| Compound | Symmetry | Theory | Formation energy [eV per atom] |
|---|---|---|---|
| LiVMo3O12 | Pm | r²SCAN+rVV10 | -2.19 |
| Sr3PbO4 | R3m | r²SCAN | -2.53 |
| Sc2GeTe | R-3m | r²SCAN+rVV10 | -1.20 |
| ZrAuGa | P-6m2 | r²SCAN | -0.68 |
| KPHF5 | P4/nmm | r²SCAN | -2.56 |
| CaZnPCl | P63mc | HSE06 | -1.37 |
| Na2LiSbSe3 | P213 | r²SCAN | -0.98 |
| Sm2CoAlO6 | P21/c | r²SCAN+U | -3.12 |